First-principles data

Within HSE06, Zn_Hg in MgCdHg₂Te₄ in I-42m (1 in 8) (remark: doubtful: it includes the strain energy of another functional's geometry) is found to have a substitutional energy of -0.62 eV.

Within PBEsol, a (1 0 0)-oriented surface of La₃GeN in P4/mbm (7.0 Å film) is found to have an E_surf of 0.79 J/m^2.